Computed values

Crystal, Symmetry, System, Functional, Remark, Result
trigonal Ti3Hf2N4, "P-3m1, No. 164", "substitutional Mn on the Ti site (3-fold site), 1 in 12", PBEsol, -, mean density of states in a window of roughly ±0.4 eV centred on EF 0.448 states/eV per atom; DOS spin polarization near EF -2.75 %; maximum site-projected spin moment 2.314 Bohr magnetons
Ca3InN3, P63/m, "(0001) surface, 10.0 Å film", LDA, -, E_vac − E_CBM 3.6 eV
rhombohedral Al3NiNb2, "R-3m, No. 166", -, PBEsol, -, mean density of states in a window of roughly ±0.4 eV centred on EF 0.634 states/eV per atom
CoHfF6, Fm-3m, "neutral Hf vacancy, 32-atom cell", r2SCAN, -, mean density of states in a window of roughly ±0.4 eV centred on EF 0.279 states/eV per atom; DOS spin polarization near EF -11.33 %; total spin magnetic moment of the cell 14.93 Bohr magnetons; maximum site-projected spin moment 3.002 Bohr magnetons
tetragonal Al2Ni, "I4/mmm, No. 139", -, HSE12, -, mean density of states in a window of roughly ±0.4 eV centred on EF 0.279 states/eV per atom
CrW5B8, C2, -, PBEsol, -, mean density of states in a window of roughly ±0.4 eV centred on EF 0.421 states/eV per atom; DOS spin polarization near EF 1.37 %; maximum site-projected spin moment 0.308 Bohr magnetons; mixing energy relative to Cr3B4 and W3B4 in the Immm structure 0.658 meV per atom
BaMg2O3, Immm, "(100) surface, 3.5 Å film", rigid-ion Morse (force field), -, surface energy per unit area 1.3 J/m²
orthorhombic Sn2VHfO8, "Immm, No. 71", -, r2SCAN, -, transverse sound velocity vt of the polycrystalline aggregate 3.828 km/s; θD from elastic constants 561.1 K
Hf2Zr3N5, I4/mmm, -, r2SCAN, -, cell length a 3.226 Å; lattice parameter c 22.81 Å; ρ 9.803 g/cm^3; avg. NN distance rNN 2.261 Å; shortest interatomic distance 2.242 Å
monoclinic Sc2Ba3Sb4, "C2/m, No. 12", -, r2SCAN, -, cell length a 18.22 Å; length of lattice vector b 4.760 Å; lattice parameter c 8.500 Å
CrSnO2, P63/mmc, "Al substituting for Cr, 1 in 8", LDA, -, mean density of states in a window of roughly ±0.4 eV centred on EF 0.208 states/eV per atom; DOS spin polarization near EF 44.21 %; total spin magnetic moment of the cell 20.51 Bohr magnetons; maximum site-projected spin moment 3.042 Bohr magnetons
hexagonal Pd6Ge2S, "P-62m, No. 189", "substitutional Mn on the Pd site (4-fold site), 5.56% Mn", PBEsol, -, mean density of states in a window of roughly ±0.4 eV centred on EF 0.369 states/eV per atom; DOS spin polarization near EF -6.98 %; total spin magnetic moment of the cell 1.246 Bohr magnetons; maximum site-projected spin moment 1.636 Bohr magnetons
rhombohedral Cu2TeBr6, "R-3, No. 148", -, r2SCAN+D3(BJ), doubtful, directionally averaged hole effective mass (harmonic mean) 2.070 m0
monoclinic Sr6SSe3Te2, "C2/m, No. 12", -, SevenNet-0 (machine-learned potential), -, formation energy per atom -2.0 eV per atom
trigonal Mn2PbCl6, "P-31m, No. 162", -, SOGGA, doubtful, directionally averaged hole effective mass (harmonic mean) 1.301 m0
trigonal ordered Ga0.25Al0.75P0.25As0.75, "P3m1, No. 156", -, HSE06, -, calculated widest DOS gap near the Fermi level EF 2.095 eV; calculated ε(lowest unoccupied) − ε(highest occupied) 2.095 eV
rhombohedral ordered In0.75Al0.25Sb, "R3m, No. 160", "substitutional Cd on the In site (site 3 of 3), 16.7% Cd", SG4, -, calculated ε(lowest unoccupied) − ε(highest occupied) 0.000 eV
monoclinic Sc2SrTe4, "P2_1/m, No. 11", "neutral Te vacancy (next to 4 Sc), 28-atom cell, from the pure elements", r2SCAN+rVV10, doubtful: it includes the strain energy of another functional's geometry, formation energy E_f 3.8 eV
YMg2As2, -, "slab cut parallel to the (11-20) plane, about 11 Å thick (on the ordered crystal's own axes), with In for the outermost Mg", LDA, -, work function φ 4.0 eV
monoclinic HgK2Te2(010) surface, "C2/m, No. 12", 10.6 Å film, PBEsol+D3, doubtful: it includes the strain energy of another functional's geometry, surface energy per unit area 0.2 J/m²
rhombohedral Cr2Ba3S6, "R-3c, No. 167", "substitutional Cs on the Ba site, 1 in 12", MACE-MPA-0 (machine-learned potential), not the ground state, substitutional energy 2.2 eV
LaAgSe2O8, P-3m1, -, SevenNet-0 (machine-learned potential), -, formation energy per atom -1.3 eV per atom
SnPt2Se6, P-31m, "sheet, 2 layers", mBEEF, -, valence band maximum below the vacuum level 6.1 eV
monoclinic TaTi2Hf3N6(010) surface, "C2/m, No. 12", 14.0 Å film, r2SCAN+SOC, -, work function φ 3.2 eV
tetragonal TaNaN2(110) surface, "I-42d, No. 122", 11.3 Å film, HSE06, -, valence band maximum below the vacuum level 4.4 eV
orthorhombic B5P2AsSb2(010) surface, "Imm2, No. 44", 3.4 Å film, PET-OMAD-S+D3(BJ) (machine-learned potential), -, surface energy per unit area 1.3 J/m²
tetragonal AlMg2NaS4, "I-42m, No. 121", -, HSE06, -, cell length a 5.963 Å; lattice parameter c 10.24 Å; ρ 2.069 g/cm^3; avg. NN distance rNN 2.365 Å; shortest interatomic distance 2.254 Å
triclinic Cd2Pb5LiTe8, "P1, No. 1", far pair, r2SCAN, doubtful, pair binding energy (negative = bound) 0.023 eV
Al4N2PAs, R3m, "Hg substituting for Al (site 4 of 4), 1 in 16", r2SCAN, -, cell length a 3.501 Å; lattice parameter c 35.64 Å; mean distance between the dopant and its 3 nearest neighbours 2.378 Å; per-atom volume change ΔV/V0 2.073 %
tetragonal UK2O4, "I4/mmm, No. 139", -, HSE06, -, calculated band gap 4.0 eV
rhombohedral RhV3Hf2, "R-3m, No. 166", "neutral vanadium antisite on the Hf site, 24-atom cell", HSE06, -, mean density of states in a window of roughly ±0.4 eV centred on EF 0.518 states/eV per atom
tetragonal AlHfC2, "P4/mmm, No. 123", "substitutional Sn on the Al site, 1 in 8", PBEsol, -, mean density of states in a window of roughly ±0.4 eV centred on EF 0.495 states/eV per atom